Simulation summary

| Formula | Space group | Case | Method | Result |
|---|---|---|---|---|
| MoRhAl | Pmmm | - | WC | computed band gap 0.00 eV |
| Ga5AlSb6 | P3m1 | 4.5 GPa | DFT-PBE | hole mass (harmonic mean over directions) 0.065 m_e |